First-principles data

| formula | symmetry | case | theory | remark | result | experimental value |
|---|---|---|---|---|---|---|
| hexagonal Nb5Si3 | No. 193 | bismuth replacing silicon (Bi_Si), site fraction 1/12 | r2SCAN meta-GGA | doubtful: the average over energy may be far from the value at the Fermi level itself, and can even change the other way | density of states within about 0.4 eV of the Fermi energy 0.555 states/eV per atom | - |
| Sc5Si3 | P63/mcm | Bi substituting for Sc (8-fold site), 10% Bi | AM05 | - | density of states within about 0.4 eV of the Fermi energy 0.723 states/eV per atom | - |
| VW7 | P4/mmm | neutral H interstitial, 32-atom cell | optB88-vdW | - | density of states within about 0.4 eV of the Fermi energy 0.433 states/eV per atom | - |
| hexagonal Ba2AgAuAs2 | No. 187 | - | optB88-vdW | - | density of states within about 0.4 eV of the Fermi energy 0.113 states/eV per atom | - |
| TaNi2Al3 | P4/mmm | neutral Al interstitial, 24-atom cell | BEEF-vdW | doubtful: a label or description may not fit the structure that was computed | density of states within about 0.4 eV of the Fermi energy 0.316 states/eV per atom | - |
| Zr2PbO2 | I4/mmm | Hf substituting for Zr, 25% Hf | WC | - | density of states within about 0.4 eV of the Fermi energy 0.451 states/eV per atom | - |
| bcc Ta | - | - | DFT (PBEsol) | - | density of states within about 0.4 eV of the Fermi energy 1.336 states/eV per atom; G_H 64.18 GPa; E_VRH 174.4 GPa; elastic constant C11 277.3 GPa; elastic constant C12 169.3 GPa; elastic constant C44 72.03 GPa | shear modulus 70 GPa, Young's modulus 186 GPa (bulk), C11 261 GPa (cubic, single crystal, 298 K, adiabatic), C12 154.46 GPa (cubic, single crystal, 298 K), C44 82.5 GPa (single crystal, 293 K, adiabatic) |
| Ti2TlC MAX phase | - | - | DFT (PBEsol) | - | density of states within about 0.4 eV of the Fermi energy 0.369 states/eV per atom | - |